rev-vdW-DF2 predicts that AlHF<sub>2</sub>* → AlF<sub>2</sub>* + H* on the Al-terminated NiAl(100) surface (remark: this method puts whole depositions too far uphill) has a reaction energy (each species adsorbed separately) of 0.03 eV. r2SCAN meta-GGA predicts that the C<sub>O</sub>–Al<sub>Zr</sub> center in HfO<sub>4</sub>Zr (Pc, monoclinic) (polar orthorhombic phase, Hf and Zr in alternate (001) planes, charge +3, at a 3-fold site of O, C1 symmetry, local vibrational mode: the highest of 3) (remark: its lab check passed, but had no case like this) has a harmonic wavenumber of 1360 cm-1, a harmonic wavenumber (¹³C in place of ¹²C at the defect's C) of 1328 cm-1 and a harmonic wavenumber (¹⁸O in place of ¹⁶O at an O 1.29 Å from the defect's C) of 1340 cm-1. B2GP-PLYP-D3(BJ)//ωB97X-D3(BJ) gives gaseous Fe(iPr-amd)2 (name: bis(N,N'-diisopropylacetamidinato)iron) (remark: not checked against measurements) a vertical ionization energy of 6.29 eV and an adiabatic ionization energy of 6.03 eV. r2SCAN+rVV10 gives the band of the bend of OH bonded to two Hf (the highest in wavenumber of 3 such; one mode per cell) at the reacting site before the step O-H* + O-HfCl3* → (O)2HfCl2* + HCl (earlier: HfCl4 binds at O-H and loses Cl as HCl) on hydroxylated monoclinic HfO<sub>2</sub>(-111) slab carrying 2.3 bridging and 2.3 terminal OH groups per square nanometer (1.3 nm² cell) (remark: such values missed their lab check in r2SCAN+rVV10) a harmonic wavenumber of 1093 cm-1 and a harmonic wavenumber with D in place of H of 791 cm-1.